Simulation summary

dissociation of adsorbed Si2H6 into 2 adsorbed SiH3 on the Si-terminated Mo5Si3(110) surface by rev-vdW-DF2 (remark: it probably has a faster way to split; a reactant or product has no intact minimum) -> dTS(Si–Si) of the breaking bond 3.09 angstrom, transition-state imaginary-mode wavenumber with immobile slab atoms, sign dropped 151 cm⁻¹, Bader charge on the adsorbate in the transition state (net) -0.46 e
the reaction SiH3SiH2SiH2* → SiH2SiH2* + SiH3* on Si-terminated ZrSi2(021) (axes c < a < b) by rev-vdW-DF2 -> dTS(Si–Si) of the breaking bond 2.71 angstrom, transition-state imaginary-mode wavenumber with immobile slab atoms, sign dropped 231 cm⁻¹, Bader charge on the adsorbate in the transition state (net) -0.34 e, ZPE correction to Ea,fwd -0.06 eV